Simulation summary

ordered AlP0.25As0.5Sb0.25 [No. 121], (100) face, 8.6 Å film by PBEsol -> WF 4.9 eV
PdRhSe3 [No. 148] by HSE06 -> average DOS within approximately ±0.4 eV of the Fermi level 0.431 states/eV per atom
LiBaP [No. 187], point defect Sc_Ba, 1 in 8 by r2SCAN+rVV10 -> net μ_spin per cell 1 μB, maximum local spin moment 0.445 μB
rock-salt YSb [Fm-3m], (001) surface, 12.2 Å film by HSE06 -> average DOS within approximately ±0.2 eV of the Fermi level 0.063 states/eV per atom